Simulation summary

r2SCAN+rVV10 gives the reaction Hf(OtBu)4 → C16H35HfO4* + H* (by C-H scission; Hf(OtBu)4 = tetrakis(tert-butoxo)hafnium) at a full inhibitor layer of butanethiol (bound by BuSH → C4H9* + S* + ½ H2; 2.7 per nm²) on clean (110) surface of tungsten (surface cell area 1.48 nm²) (remark: an unconfirmed saddle; the inhibitors move aside, over an unknown barrier) a Bader charge of the reacting W atom at the transition state of 0.38 e, a Bader charge of the reacting C atom at the transition state of -0.28 e and a Bader charge of the reacting H atom at the transition state of -0.21 e.